1. rhombohedral Mg3Zn4Se7 [No. 160], Bi-for-Se substitution (site 7 of 7), site fraction 1/21: optB88-vdW (remark: doubtful) theoretical widest gap near the Fermi level 0.329 eV
2. trigonal Ni3Au2CuSn6 [No. 164], neutral vacant Ni site (next to 2 Au and 6 Sn), 36-atom supercell: r2SCAN+rVV10 density of states within about 0.4 eV of the Fermi level 0.406 states/eV per atom
3. 2H-WSe2 [P63/mmc], Li substituting for W, 1 in 18: r2SCAN+rVV10 (remark: doubtful: the moment doesn't fit the electron count, so bands are partly filled on this k-mesh) net spin moment of the cell 1.993 μB, largest spin moment on one atom 0.167 μB
4. tetragonal Y4HfRh5 [No. 123], (110) surface, 7.0-Å-thick slab: DFT (PBEsol) work function 3.8 eV
5. cubic ordered TaW0.5Mo0.5 [No. 216], neutral vacant W site, 32-atom supercell: HSE06 hybrid DFT density of states within about 0.4 eV of the Fermi level 0.685 states/eV per atom
6. monoclinic Hf2Zr2TiS10 [No. 8], neutral Hf-on-Zr antisite (site 2 of 2), 30-atom supercell: r2SCAN+D3(BJ) mean outward shift of the defect site's first shell of neighbours -0.024 Å, largest shift of a host atom 0.027 Å
7. AlB2-type tantalum diboride [No. 191]: AM05 density of states within about 0.4 eV of the Fermi level 0.323 states/eV per atom
8. tetragonal TiVCrMn [No. 99], (110) surface, 6.1-Å-thick slab: DFT (PBEsol) (remark: doubtful) density of states within about 0.2 eV of the Fermi level 1.316 states/eV per atom, spin polarisation near the Fermi level -16.04 %, largest spin moment on one atom 1.446 μB
9. orthorhombic ZrSnSSe3 [No. 31], two-dimensional structure, 1 layer thick: r2SCAN+D3(BJ) (remark: doubtful: the gap is so narrow that the bands may be crossed or inverted) theoretical smallest direct gap 0.832 eV
10. NpCuPO [P4/nmm], (100) surface, 3.7 Å film: r2SCAN+SOC largest spin moment on one atom 3.328 μB
11. HfSnS4 [C2/c]: DFT-LDA theoretical smallest direct gap 0.915 eV
12. orthorhombic YNbN2 [No. 62], (010) surface, 6.5-Å-thick slab: vdW-DF3-opt1 (remark: doubtful: it includes the strain energy of another functional's geometry) surface energy 2.3 J/m²
13. monoclinic zinc silicon phosphide (ZnSiP2) [No. 5]: HSE06 hybrid DFT volume 19 Å³ per atom
14. Ru2Cu7Al3 [P3m1], neutral Cu vacancy (next to 3 Al and 8 Cu), 36-atom cell, from the pure elements: r2SCAN+SOC formation energy 0.5 eV
15. tetragonal InSn2Te4 [No. 122], (110) surface, 7.4-Å-thick slab: MS-PBEl (remark: doubtful: it includes the strain energy of another functional's geometry) surface energy 0.2 J/m²
16. monoclinic RbBr2Cl [No. 8]: DFT-LDA (remark: doubtful: it includes the strain energy of another functional's geometry) formation energy -1.2 eV per atom
17. tetragonal ZrGe5N8 [No. 82], neutral vacant Ge site (site 2 of 2), 28-atom supercell: DFT (PBEsol) (remark: doubtful: the cell, or its vacuum, may be too small for this result) net spin moment of the cell 2 μB, largest spin moment on one atom 0.494 μB
18. Cd4S3Se [Pmn21], (110) surface, 10.9 Å film: HSE06 hybrid DFT surface energy 0.3 J/m²
19. tetragonal Na2CdGeSe4 [No. 82], neutral Na-on-Cd antisite, 32-atom host supercell, chemical potentials taken from the elemental phases: r2SCAN meta-GGA (remark: doubtful: it includes the strain energy of another functional's geometry) formation energy 0.8 eV
20. rhombohedral PdAl4Si [No. 166], (11-20) surface, 8.5-Å-thick slab: HSE06 hybrid DFT work function 4.4 eV
21. tetragonal In2Ag12AlGa [No. 139]: MS-PBEl volume 17 Å³ per atom
22. In5AlAs3Sb3 [Amm2], (110) surface, 8.2 Å film: r2SCAN meta-GGA theoretical band gap 0.0 eV
23. tetragonal Ni2AuIn2 [No. 127]: r2SCAN meta-GGA volume 16 Å³ per atom
24. orthorhombic EuS2 [No. 71]: PET-OMat-S (machine-learned potential) bulk modulus 35 GPa